When Ca2MnCuZn2Si2 [Pmmn, no. 59] is calculated with r2SCAN, the volumetric mass density is 4.26 g/cm3, the energy relative to competing phases is 28 meV/atom, the crystal binding energy relative to isolated atoms is 3.35 eV/atom and the density of states at the Fermi level is 0.41 per eV per atom. When CuPd2F6 [P21/c, no. 14] is calculated with r2SCAN, the volumetric mass density is 5.49 g/cm3, the energy relative to competing phases is 10 meV/atom and the crystal binding energy relative to isolated atoms is 3.47 eV/atom. We ran r2SCAN on MnScN2 [P4/mmm, no. 123] and found that its volumetric mass density is 5.10 g/cm3, its energy relative to competing phases is 47 meV/atom, its crystal binding energy relative to isolated atoms is 5.54 eV/atom and its density of states at the Fermi level is 0.14 per eV per atom. When CsMnIrH6 [P212121, no. 19] is calculated with r2SCAN, the volumetric mass density is 5.93 g/cm3, the energy relative to competing phases is -13 meV/atom and the crystal binding energy relative to isolated atoms is 3.07 eV/atom. When La2CuO4 [P21/c, no. 14] is calculated with r²SCAN+U, the volumetric mass density is 6.56 g/cm3. As measured, La2CuO4 (Cmce) has a density of 7.03 g/cm³ (single crystal, annealed in N2). When MoF3 [R-3c, no. 167] is calculated with r²SCAN+U, the volumetric mass density is 4.48 g/cm3 and the energy relative to competing phases is -287 meV/atom. As measured, it has a density of 4.64 g/cm³ (hexagonal, 298 K). When CrNiAg2 [I4/mmm, no. 139] is calculated with r2SCAN, the volumetric mass density is 9.01 g/cm3, the energy relative to competing phases is 191 meV/atom, the crystal binding energy relative to isolated atoms is 3.28 eV/atom and the density of states at the Fermi level is 0.60 per eV per atom. We ran r2SCAN on CsAg [I41md, no. 109] and found that its volumetric mass density is 3.80 g/cm3, its energy relative to competing phases is 186 meV/atom and its crystal binding energy relative to isolated atoms is 1.59 eV/atom. When Nb2VN3 [P63/mmc, no. 194] is calculated with r2SCAN, the volumetric mass density is 7.54 g/cm3, the energy relative to competing phases is 42 meV/atom, the crystal binding energy relative to isolated atoms is 6.62 eV/atom and the density of states at the Fermi level is 0.32 per eV per atom. When Na2TcPb [P-6m2] is calculated with r2SCAN, the volumetric mass density is 5.76 g/cm3, the energy relative to competing phases is 49 meV/atom, the crystal binding energy relative to isolated atoms is 2.94 eV/atom and the density of states at the Fermi level is 0.48 per eV per atom. We ran r2SCAN on YMo2N5 [P4/mmm] and found that its volumetric mass density is 5.24 g/cm3, its energy relative to competing phases is 236 meV/atom, its crystal binding energy relative to isolated atoms is 5.54 eV/atom and its density of states at the Fermi level is 0.10 per eV per atom. When Y2Rh2IrAuHg2 [Pmmm, no. 47] is calculated with r²SCAN+rVV10, the volumetric mass density is 13.43 g/cm3, the crystal binding energy relative to isolated atoms is 4.71 eV/atom and the density of states at the Fermi level is 0.199 per eV per atom. When Al3Si [C2/m, no. 12] (no spin) is calculated with r2SCAN, the volumetric mass density is 2.58 g/cm3, the crystal binding energy relative to isolated atoms is 3.77 eV/atom and the density of states at the Fermi level is 0.308 per eV per atom. We ran r²SCAN+rVV10 on V2TeSe3 [Pm] and found that its volumetric mass density is 5.89 g/cm3, its energy relative to competing phases is 76 meV/atom, its crystal binding energy relative to isolated atoms is 4.16 eV/atom and its density of states at the Fermi level is 0.40 per eV per atom. We ran r²SCAN+U on Ti2OsO6 [Pmn21, no. 31] and found that its volumetric mass density is 6.65 g/cm3 and its energy relative to competing phases is 33 meV/atom. We ran r2SCAN on HfAsTe [Immm, no. 71] and found that its volumetric mass density is 8.99 g/cm3, its energy relative to competing phases is 19 meV/atom, its crystal binding energy relative to isolated atoms is 4.73 eV/atom and its density of states at the Fermi level is 0.12 per eV per atom.